First-principles data

When Zr3MnFe8 (R3m) is calculated with DFT-r2SCAN, the partial DOS of Zr 4d states at EF per eV and Zr atom is 0.33, the partial DOS of Mn 3d states at EF per eV and Mn atom is 0.15 and the partial DOS of Fe 3d states at EF per eV and Fe atom is 0.33.
We ran DFT-r2SCAN on MgNiPtGa (I-4m2) and found that its partial DOS of Ni 3d states at EF per eV and Ni atom is 0.41, its partial DOS of Pt 5d states at EF per eV and Pt atom is 0.17, its partial DOS of Ga 4s states at EF per eV and Ga atom is 0.048 and its partial DOS of Ga 4p states at EF per eV and Ga atom is 0.34.
We ran DFT-r2SCAN on YNb4S8 (P6_3/mmc) and found that its partial DOS of Y 4d states at EF per eV and Y atom is 0.11, its partial DOS of Nb 4d states at EF per eV and Nb atom is 0.76 and its partial DOS of S 3p states at EF per eV and S atom is 0.079.
When LaPt2Al2 (P4/nmm) is calculated with DFT-r2SCAN, the partial DOS of La 5d states at EF per eV and La atom is 1.04, the partial DOS of La 4f states at EF per eV and La atom is 0.12, the partial DOS of Pt 5d states at EF per eV and Pt atom is 0.36 and the partial DOS of Al 3p states at EF per eV and Al atom is 0.69.
When Ni6AlGe (P4/mmm) is calculated with DFT-r2SCAN, the partial DOS of Ni 3d states at EF per eV and Ni atom is 0.81, the partial DOS of Al 3p states at EF per eV and Al atom is 0.068, the partial DOS of Ge 4s states at EF per eV and Ge atom is 0.014 and the partial DOS of Ge 4p states at EF per eV and Ge atom is 0.11.
We ran DFT-r2SCAN on MgAl2Ge2 (P-3m1) and found that its partial DOS of Al 3p states at EF per eV and Al atom is 0.037, its partial DOS of Ge 4s states at EF per eV and Ge atom is 0.009 and its partial DOS of Ge 4p states at EF per eV and Ge atom is 0.12.
We ran DFT-r2SCAN on Nb5Sb4 (I4/m) and found that its partial DOS of Nb 4d states at EF per eV and Nb atom is 0.68, its partial DOS of Sb 5s states at EF per eV and Sb atom is 0.015 and its partial DOS of Sb 5p states at EF per eV and Sb atom is 0.12.
We ran DFT-r2SCAN on Ca2CuAl2 (Immm) and found that its partial DOS of Ca 3d states at EF per eV and Ca atom is 0.48, its partial DOS of Cu 3d states at EF per eV and Cu atom is 0.069 and its partial DOS of Al 3p states at EF per eV and Al atom is 0.39.
We ran DFT-r2SCAN on MgRh2Sn (P4/mmm) and found that its partial DOS of Rh 4d states at EF per eV and Rh atom is 0.33, its partial DOS of Sn 5s states at EF per eV and Sn atom is 0.042 and its partial DOS of Sn 5p states at EF per eV and Sn atom is 0.20.
We ran DFT-r2SCAN on Ni3C (P6_322) and found that its partial DOS of Ni 3d states at EF per eV and Ni atom is 0.62 and its partial DOS of C 2p states at EF per eV and C atom is 0.25.
When Sr2Pt3AuBi4 (P-4m2) is calculated with r²SCAN+rVV10, the partial DOS of Sr 4d states at EF per eV and Sr atom is 0.27, the partial DOS of Pt 5d states at EF per eV and Pt atom is 0.26, the partial DOS of Au 5d states at EF per eV and Au atom is 0.090, the partial DOS of Bi 6s states at EF per eV and Bi atom is 0.052 and the partial DOS of Bi 6p states at EF per eV and Bi atom is 0.40.
We ran DFT-r2SCAN on Na4PbCe3S8 (R-3m) and found that its partial DOS of Pb 6s states at EF per eV and Pb atom is 0.001, its partial DOS of Pb 6p states at EF per eV and Pb atom is 0.003, its partial DOS of Ce 5d states at EF per eV and Ce atom is 0.007, its partial DOS of Ce 4f states at EF per eV and Ce atom is 4.94 and its partial DOS of S 3p states at EF per eV and S atom is 0.004.
We ran r²SCAN+rVV10 on Cs2BeVS4 (Fddd) and found that its partial DOS of V 3d states at EF per eV and V atom is 1.89 and its partial DOS of S 3p states at EF per eV and S atom is 0.21.
We ran r²SCAN+rVV10 on KYbGeSe4 (P2_1) and found that its partial DOS of Yb 5d states at EF per eV and Yb atom is 0.046, its partial DOS of Yb 4f states at EF per eV and Yb atom is 1.68, its partial DOS of Ge 4s states at EF per eV and Ge atom is 0.004, its partial DOS of Ge 4p states at EF per eV and Ge atom is 0.011 and its partial DOS of Se 4p states at EF per eV and Se atom is 0.27.
We ran DFT-r2SCAN on antiperovskite Sm3AlC and found that its partial DOS of Sm 5d states at EF per eV and Sm atom is 0.21, its partial DOS of Al 3p states at EF per eV and Al atom is 0.24 and its partial DOS of C 2p states at EF per eV and C atom is 0.37.
When Na2CuMnI6 (R3) is calculated with r²SCAN+U+rVV10, the partial DOS of Cu 3d states at EF per eV and Cu atom is 0.94, the partial DOS of Mn 3d states at EF per eV and Mn atom is 0.36 and the partial DOS of I 5p states at EF per eV and I atom is 0.66.